Simulation summary

DFT-r2SCAN predicts that Zr<sub>3</sub>WSe<sub>6</sub> in R-3 has a volume of 22.2 Å³/atom.
DFT-r2SCAN predicts that HBr phase III in Cmc21 (+2.4% biaxial strain in the (001) plane, other dimensions held) has a calculated band gap of 5.16 eV.
MN12-SX gives C<sub>12</sub>H<sub>8</sub>N<sub>2</sub>Te<sub>4</sub> in P-1 (at 2 gigapascals) a calculated band gap of 0.00 eV.
PBEsol+DMFT predicts that Mn2CoMg in F-43m has a largest lasting moment of a d shell in the paramagnet of 2.897 μB and a largest instantaneous moment of a d shell of 3.225 μB.